amorphous In-Ga-Zn-O (In:Ga:Zn = 2:2:1), O atom (bonded to 2 In, 1 Ga and 1 Zn; 3.49 Å from the defect) at interstitial H (charge +1; as a hydroxyl; nearest metals In at 2.3 Å, Ga at 2.6 Å, In at 2.6 Å, In at 2.7 Å and Ga at 2.9 Å) by HSE06 on r2SCAN geometries (remark: such values missed their lab check; a learned potential made the glass; the sign means little, as η is near 1) -> C_Q(¹⁷O) -1.95 MHz